Calculations on KMnCoGa2P in P4/nmm with r2SCAN meta-GGA yield a density of 4.34 g/cm³, a signed distance to the hull of all other phases (positive above) of 163 meV/atom, an atomisation energy per atom of 3.26 eV atom⁻¹ and a D(EF) of 0.59 per eV per atom.
With r²SCAN+U+rVV10, we obtain for V2MoO7 (vanadium molybdenum oxide) in P21 a density of 4.90 g/cm³ and a signed distance to the hull of all other phases (positive above) of 18 meV/atom.
With r2SCAN meta-GGA, we obtain for Li2Fe3N3 (lithium iron nitride) in Cm a density of 4.68 g/cm³, a signed distance to the hull of all other phases (positive above) of 157 meV/atom, an atomisation energy per atom of 4.13 eV atom⁻¹ and a D(EF) of 0.28 per eV per atom.
Calculations on intermetallic MnNi4Al6 in Immm with GGA-PBEsol yield a density of 5.40 g/cm³, a signed distance to the hull of all other phases (positive above) of 65 meV/atom and a D(EF) of 0.33 per eV per atom.
With r2SCAN meta-GGA, we obtain for GaAlO3 (gallium aluminum oxide) in Pna21 a density of 5.00 g/cm³, a signed distance to the hull of all other phases (positive above) of 27 meV/atom and an atomisation energy per atom of 5.66 eV atom⁻¹.
With r2SCAN meta-GGA, we obtain for intermetallic ScMgNi5 in R3m a density of 6.75 g/cm³, a signed distance to the hull of all other phases (positive above) of 23 meV/atom, an atomisation energy per atom of 4.45 eV atom⁻¹ and a D(EF) of 0.85 per eV per atom.
Calculations on LaCu5Si in C2/m with r2SCAN meta-GGA yield a density of 7.42 g/cm³, a signed distance to the hull of all other phases (positive above) of 58 meV/atom, an atomisation energy per atom of 4.25 eV atom⁻¹ and a D(EF) of 0.44 per eV per atom.
With r2SCAN meta-GGA, we obtain for CaTiRhAgBi3 in Pm a density of 8.70 g/cm³, a signed distance to the hull of all other phases (positive above) of 71 meV/atom, an atomisation energy per atom of 3.60 eV atom⁻¹ and a D(EF) of 0.17 per eV per atom.
Calculations on BaIn2Ge2As2 in Cmcm with r²SCAN+rVV10 yield a density of 5.60 g/cm³, a signed distance to the hull of all other phases (positive above) of 227 meV/atom, an atomisation energy per atom of 3.46 eV atom⁻¹ and a D(EF) of 0.13 per eV per atom.
With r²SCAN+rVV10, we obtain for YMgAsSe in Pmmn a density of 4.87 g/cm³, a signed distance to the hull of all other phases (positive above) of 65 meV/atom and an atomisation energy per atom of 4.57 eV atom⁻¹.
With r²SCAN+rVV10, we obtain for Cr2SnTe5 (chromium tin telluride) in P21/m a density of 6.32 g/cm³, a signed distance to the hull of all other phases (positive above) of 46 meV/atom, an atomisation energy per atom of 3.25 eV atom⁻¹ and a D(EF) of 0.41 per eV per atom.
Calculations on Fe2VO4F in I41/amd with r²SCAN+U yield a density of 3.92 g/cm³ and a signed distance to the hull of all other phases (positive above) of 19 meV/atom.
Calculations on intermetallic Pd2CoIn in I4/mmm with GGA-PBEsol yield a density of 10.76 g/cm³ and a D(EF) of 1.33 per eV per atom.
With r²SCAN+U, we obtain for Fe3ScO6 (iron scandium oxide) in Pna21 a density of 4.60 g/cm³ and a signed distance to the hull of all other phases (positive above) of 57 meV/atom.
Calculations on Ti9V2Co2NiC11 in P4/mmm with r2SCAN meta-GGA yield a density of 5.50 g/cm³, an atomisation energy per atom of 6.73 eV atom⁻¹ and a D(EF) of 0.307 per eV per atom.
Calculations on Li7MgMn6Se7Br7 in P3 with r²SCAN+U+rVV10 yield a density of 3.54 g/cm³ and a signed distance to the hull of all other phases (positive above) of 65 meV/atom.
Calculations on lanthanum monofluoride in P-3m1 with r2SCAN meta-GGA yield a density of 5.58 g/cm³, a signed distance to the hull of all other phases (positive above) of 48 meV/atom, an atomisation energy per atom of 5.36 eV atom⁻¹ and a D(EF) of 0.33 per eV per atom.
Calculations on Sr3Ti2TcO9 in C2/m with r²SCAN+U yield a density of 5.49 g/cm³ and a signed distance to the hull of all other phases (positive above) of 3 meV/atom.
With r2SCAN meta-GGA, we obtain for Sc3In2N5 in Pnma a density of 5.66 g/cm³, a signed distance to the hull of all other phases (positive above) of 189 meV/atom and an atomisation energy per atom of 5.24 eV atom⁻¹.
Calculations on Sc3InSe4 in Cmmm with r²SCAN+rVV10 yield a density of 5.26 g/cm³, a signed distance to the hull of all other phases (positive above) of 240 meV/atom, an atomisation energy per atom of 4.75 eV atom⁻¹ and a D(EF) of 0.48 per eV per atom.
Calculations on intermetallic Mn6RhAl in Amm2 with r2SCAN meta-GGA yield a density of 6.67 g/cm³, a signed distance to the hull of all other phases (positive above) of 64 meV/atom, an atomisation energy per atom of 3.78 eV atom⁻¹ and a D(EF) of 0.48 per eV per atom.
With rev-vdW-DF2, we obtain for B6C2F12 in R-3 a density of 2.08 g/cm³ and a signed distance to the hull of all other phases (positive above) of 38 meV/atom.
With r2SCAN meta-GGA, we obtain for Mo3B2C in Cmmm a density of 8.52 g/cm³, a signed distance to the hull of all other phases (positive above) of 58 meV/atom, an atomisation energy per atom of 6.49 eV atom⁻¹ and a D(EF) of 0.43 per eV per atom.
Measurements on MoSi2 (I4/mmm) find a density of 6.24 g/cm³ (C11, tetragonal, X-ray). With r2SCAN meta-GGA, we obtain for C11b moly disilicide a density of 6.30 g/cm³, an atomisation energy per atom of 5.46 eV atom⁻¹ and a D(EF) of 0.068 per eV per atom.
With r2SCAN meta-GGA, we obtain for Sc4BN5 in R-3m a density of 3.78 g/cm³, a signed distance to the hull of all other phases (positive above) of 223 meV/atom and an atomisation energy per atom of 6.42 eV atom⁻¹.
With r²SCAN+U, we obtain for Cu2FeF6 in P-1 a density of 4.70 g/cm³ and a signed distance to the hull of all other phases (positive above) of 17 meV/atom.
Calculations on CaSn(CO3)2 in R-3 with r2SCAN meta-GGA yield a density of 3.52 g/cm³, a signed distance to the hull of all other phases (positive above) of 112 meV/atom and an atomisation energy per atom of 5.63 eV atom⁻¹.
With r²SCAN+rVV10, we obtain for ErH2(BH4) in P21/m a density of 4.86 g/cm³ and a signed distance to the hull of all other phases (positive above) of 52 meV/atom.
Calculations on WReFeB6 (tungsten rhenium iron boride) in Pnma with r2SCAN meta-GGA yield a density of 10.26 g/cm³, a signed distance to the hull of all other phases (positive above) of 61 meV/atom, an atomisation energy per atom of 6.66 eV atom⁻¹ and a D(EF) of 0.33 per eV per atom.
With r²SCAN+rVV10, we obtain for Hg3Bi2P4 in P1 a density of 8.42 g/cm³, a signed distance to the hull of all other phases (positive above) of 16 meV/atom, an atomisation energy per atom of 2.37 eV atom⁻¹ and a D(EF) of 0.12 per eV per atom.
Calculations on SrZr2As3 (strontium zirconium arsenide) in P-3m1 with r2SCAN meta-GGA yield a density of 5.89 g/cm³, an atomisation energy per atom of 4.99 eV atom⁻¹ and a D(EF) of 0.333 per eV per atom.
With r²SCAN+U+rVV10, we obtain for ZrV2O6 (zirconium vanadium oxide) in Pbca a density of 4.10 g/cm³ and a signed distance to the hull of all other phases (positive above) of 31 meV/atom.